At the hybrid DFT (HSE06) level, AuCuBaP<sub>4</sub> (space group Fdd2) (remark: doubtful: it includes the strain energy of another functional's geometry) shows an energy of mixing from BaAu2P4 and BaCu2P4 in the Fddd structure of -2.084 meV/atom.